| formula | space group | functional | remark | mean atomic volume [Å3/atom] |
|---|---|---|---|---|
| YPbO2Cl | I4mm | SevenNet-l3i5 (machine-learned potential) | - | 20.8 |
| Ni2Cu3 | C2/m | SG4 | - | 10.9 |
| MgCdHg2Te4 | No. 6 | LDA | - | 33.2 |
| RbAgC2 | No. 123 | PBEsol | - | 26.1 |
| BaInGeH | P3m1 | LAK | - | 25.3 |
| CoPt8 | No. 139 | HSE06 | doubtful | 14.9 |
| Zr2AgAl3 | No. 166 | GAM | - | 17.9 |
| Cu3AuAg | C2/c | BEEF-vdW | - | 15.0 |